First-principles data

Calculations on the etch step (*O)2(*SiH)SiF + HF(g) + H2O(g) → (*O)2SiF2 + *SiH2 + H2O(g) (HF breaking the Si-Si dimer bond, with H2O as the proton's relay; O inserted in two of its back bonds) on silicon (100)-(2×1) with a single hydrogen on each dimer atom (simulation cell with a 1.18 nm² cross-section parallel to the surface) with transition-state theory on rev-vdW-DF2//r2SCAN+rVV10 (remark: r2SCAN+rVV10 missed its lab check on barriers) yield a log10 k (k in s⁻¹) at 25 °C, starting from the adsorbed state of -8.3, a log10 k (k in s⁻¹) at 250 °C, starting from the adsorbed state of -0.3 and a log10 k (k in s⁻¹) at 600 °C, starting from the adsorbed state of 3.9.